Relaxed structures from a DFT study of atomic I adsorbed on Al/Rh-terminated RhAl(110) precovered with 6.9 Cl per nm²

They can include metastable forms and reference structures, such as a clean host or a free molecule. Learned potentials proposed many of the starting structures, and made any amorphous part.

A slab (Al32Cl7IRh32), relaxed in rev-vdW-DF2 with the first 32 atoms held:
72
Lattice="10.3569 0 0 -3.4523 9.7646 0 0 0 22.5" pbc="T T F"
Rh 0.863 1.221 6
Al 3.452 1.221 6
Rh 6.042 1.221 6
Al 8.631 1.221 6
Al 0 3.662 6
Rh 2.589 3.662 6
Al 5.178 3.662 6
Rh 7.768 3.662 6
Rh -0.863 6.103 6
Al 1.726 6.103 6
Rh 4.315 6.103 6
Al 6.905 6.103 6
Al -1.726 8.544 6
Rh 0.863 8.544 6
Al 3.452 8.544 6
Rh 6.042 8.544 6
Al 0 0 8.114
Rh 2.589 0 8.114
Al 5.178 0 8.114
Rh 7.768 0 8.114
Rh -0.863 2.441 8.114
Al 1.726 2.441 8.114
Rh 4.315 2.441 8.114
Al 6.905 2.441 8.114
Al -1.726 4.882 8.114
Rh 0.863 4.882 8.114
Al 3.452 4.882 8.114
Rh 6.042 4.882 8.114
Rh -2.589 7.324 8.114
Al 0 7.324 8.114
Rh 2.589 7.324 8.114
Al 5.179 7.324 8.114
Rh 0.876 1.205 10.212
Al 3.459 1.22 10.217
Rh 6.026 1.226 10.211
Al 8.625 1.227 10.232
Rh 7.781 3.649 10.211
Al 0.006 3.66 10.216
Rh 2.571 3.669 10.209
Al 5.176 3.67 10.218
Rh -0.881 6.11 10.211
Al 1.727 6.105 10.218
Rh 4.328 6.088 10.194
Al 6.915 6.104 10.219
Rh 0.884 8.526 10.208
Al 3.463 8.55 10.224
Al -1.725 8.552 10.217
Rh 6.023 8.559 10.206
Rh 2.572 0.054 12.195
Rh 4.376 2.435 12.192
Rh -0.886 2.508 12.202
Rh 0.929 4.868 12.191
Rh 6.009 4.944 12.199
Rh -2.529 7.328 12.196
Rh 2.587 7.36 12.215
Rh 4.375 9.756 12.225
Al 5.198 7.326 12.428
Al 0.001 0.024 12.513
Al 1.749 2.445 12.51
Al 6.901 2.471 12.49
Al -1.709 4.901 12.546
Al 3.453 4.904 12.534
Al 0.013 7.334 12.482
Al 1.744 9.757 12.496
Cl 7.207 1.221 14.396
Cl 0.391 2.265 14.391
Cl 3.723 3.499 14.39
Cl 7.232 4.734 14.396
Cl 0.132 5.941 14.367
Cl 7.285 8.491 14.391
Cl 0.401 9.592 14.385
I 3.674 7.252 14.747

A slab (Al32Cl7IRh32), relaxed in rev-vdW-DF2 with the first 32 atoms held:
72
Lattice="10.3569 0 0 -3.4523 9.7646 0 0 0 22.5" pbc="T T F"
Rh 0.863 1.221 6
Al 3.452 1.221 6
Rh 6.042 1.221 6
Al 8.631 1.221 6
Al 0 3.662 6
Rh 2.589 3.662 6
Al 5.178 3.662 6
Rh 7.768 3.662 6
Rh -0.863 6.103 6
Al 1.726 6.103 6
Rh 4.315 6.103 6
Al 6.905 6.103 6
Al -1.726 8.544 6
Rh 0.863 8.544 6
Al 3.452 8.544 6
Rh 6.042 8.544 6
Al 0 0 8.114
Rh 2.589 0 8.114
Al 5.178 0 8.114
Rh 7.768 0 8.114
Rh -0.863 2.441 8.114
Al 1.726 2.441 8.114
Rh 4.315 2.441 8.114
Al 6.905 2.441 8.114
Al -1.726 4.882 8.114
Rh 0.863 4.882 8.114
Al 3.452 4.882 8.114
Rh 6.042 4.882 8.114
Rh -2.589 7.324 8.114
Al 0 7.324 8.114
Rh 2.589 7.324 8.114
Al 5.179 7.324 8.114
Rh 0.882 1.213 10.211
Al 3.446 1.218 10.216
Rh 6.028 1.235 10.212
Al 8.633 1.215 10.216
Al -0.008 3.665 10.232
Rh 2.569 3.675 10.206
Al 5.181 3.652 10.219
Rh 7.784 3.654 10.212
Rh -0.872 6.116 10.212
Al 1.724 6.092 10.225
Rh 4.334 6.096 10.194
Al 6.897 6.102 10.217
Al -1.723 8.538 10.217
Rh 0.886 8.53 10.208
Al 3.45 8.543 10.217
Rh 6.028 8.558 10.209
Rh 2.532 0.001 12.194
Rh 4.331 2.384 12.195
Rh 9.423 2.441 12.2
Rh 0.891 4.83 12.226
Rh 5.974 4.893 12.199
Rh -2.561 7.268 12.192
Rh 2.557 7.315 12.213
Rh 4.351 9.708 12.191
Al 3.456 4.866 12.429
Al 1.703 2.433 12.512
Al 6.892 2.418 12.548
Al 8.603 4.875 12.491
Al 0.015 7.311 12.499
Al 5.162 7.316 12.532
Al 1.719 9.748 12.484
Al 6.908 9.742 12.512
Cl 6.53 0.351 14.366
Cl -0.281 1.321 14.391
Cl 3.053 2.516 14.392
Cl 6.582 3.812 14.395
Cl -0.478 5.009 14.398
Cl 6.578 7.54 14.389
Cl -0.27 8.64 14.385
I 3.017 6.336 14.749

A slab (Al32Cl7IRh32), relaxed in rev-vdW-DF2 with the first 32 atoms held:
72
Lattice="10.3569 0 0 -3.4523 9.7646 0 0 0 22.5" pbc="T T F"
Rh 0.863 1.221 6
Al 3.452 1.221 6
Rh 6.042 1.221 6
Al 8.631 1.221 6
Al 0 3.662 6
Rh 2.589 3.662 6
Al 5.178 3.662 6
Rh 7.768 3.662 6
Rh -0.863 6.103 6
Al 1.726 6.103 6
Rh 4.315 6.103 6
Al 6.905 6.103 6
Al -1.726 8.544 6
Rh 0.863 8.544 6
Al 3.452 8.544 6
Rh 6.042 8.544 6
Al 0 0 8.114
Rh 2.589 0 8.114
Al 5.178 0 8.114
Rh 7.768 0 8.114
Rh -0.863 2.441 8.114
Al 1.726 2.441 8.114
Rh 4.315 2.441 8.114
Al 6.905 2.441 8.114
Al -1.726 4.882 8.114
Rh 0.863 4.882 8.114
Al 3.452 4.882 8.114
Rh 6.042 4.882 8.114
Rh -2.589 7.324 8.114
Al 0 7.324 8.114
Rh 2.589 7.324 8.114
Al 5.179 7.324 8.114
Rh 0.883 1.214 10.211
Al 3.446 1.217 10.217
Rh 6.029 1.236 10.211
Al 8.633 1.216 10.217
Al -0.008 3.665 10.231
Rh 2.57 3.675 10.206
Al 5.181 3.652 10.219
Rh 7.784 3.654 10.212
Rh -0.872 6.116 10.212
Al 1.724 6.092 10.224
Rh 4.334 6.096 10.195
Al 6.897 6.102 10.217
Al -1.723 8.538 10.217
Rh 0.887 8.531 10.208
Al 3.45 8.543 10.218
Rh 6.028 8.559 10.208
Rh 4.331 2.383 12.195
Rh 9.424 2.44 12.202
Rh 0.892 4.829 12.224
Rh 5.974 4.893 12.199
Rh -2.563 7.268 12.191
Rh 2.555 7.314 12.215
Rh 4.351 9.708 12.191
Rh -0.92 9.764 12.196
Al 3.458 4.866 12.43
Al 1.705 2.432 12.511
Al 6.894 2.419 12.546
Al 8.604 4.876 12.492
Al 0.014 7.31 12.499
Al 5.161 7.316 12.53
Al 1.72 9.749 12.482
Al 6.908 9.742 12.511
Cl 6.527 0.345 14.365
Cl -0.283 1.318 14.391
Cl 3.054 2.51 14.39
Cl 6.583 3.811 14.394
Cl -0.474 5.01 14.398
Cl 6.577 7.535 14.388
Cl -0.277 8.632 14.387
I 3.018 6.33 14.75

A slab (Al32Cl7IRh32), relaxed in rev-vdW-DF2 with the first 32 atoms held:
72
Lattice="10.3569 0 0 -3.4523 9.7646 0 0 0 22.5" pbc="T T F"
Rh 0.863 1.221 6
Al 3.452 1.221 6
Rh 6.042 1.221 6
Al 8.631 1.221 6
Al 0 3.662 6
Rh 2.589 3.662 6
Al 5.178 3.662 6
Rh 7.768 3.662 6
Rh -0.863 6.103 6
Al 1.726 6.103 6
Rh 4.315 6.103 6
Al 6.905 6.103 6
Al -1.726 8.544 6
Rh 0.863 8.544 6
Al 3.452 8.544 6
Rh 6.042 8.544 6
Al 0 0 8.114
Rh 2.589 0 8.114
Al 5.178 0 8.114
Rh 7.768 0 8.114
Rh -0.863 2.441 8.114
Al 1.726 2.441 8.114
Rh 4.315 2.441 8.114
Al 6.905 2.441 8.114
Al -1.726 4.882 8.114
Rh 0.863 4.882 8.114
Al 3.452 4.882 8.114
Rh 6.042 4.882 8.114
Rh -2.589 7.324 8.114
Al 0 7.324 8.114
Rh 2.589 7.324 8.114
Al 5.179 7.324 8.114
Rh 0.882 1.206 10.206
Al 3.442 1.215 10.225
Rh 6.021 1.238 10.208
Al 8.63 1.213 10.217
Al -0.01 3.661 10.219
Rh 2.576 3.676 10.194
Al 5.178 3.659 10.217
Rh 7.786 3.654 10.211
Rh -0.876 6.115 10.212
Al 1.728 6.096 10.217
Rh 4.333 6.095 10.208
Al 6.899 6.104 10.216
Al -1.721 8.538 10.231
Rh 0.879 8.54 10.211
Al 3.446 8.545 10.217
Rh 6.029 8.56 10.212
Rh 2.529 0.009 12.225
Rh 4.319 2.407 12.214
Rh 9.434 2.437 12.195
Rh 0.897 4.822 12.199
Rh 5.976 4.899 12.19
Rh -2.565 7.257 12.201
Rh 2.527 7.332 12.191
Rh 4.335 9.71 12.194
Al 1.709 2.44 12.428
Al 5.16 0.009 12.499
Al 6.892 2.429 12.483
Al 3.452 4.864 12.529
Al 8.614 4.865 12.549
Al 0.003 7.296 12.492
Al 5.156 7.319 12.514
Al 6.903 9.741 12.514
Cl 6.51 0.183 14.384
Cl -0.376 1.28 14.39
Cl 6.784 3.834 14.363
Cl -0.322 5.04 14.395
Cl 3.195 6.279 14.387
Cl 6.522 7.502 14.391
Cl -0.295 8.55 14.398
I 3.242 2.519 14.749
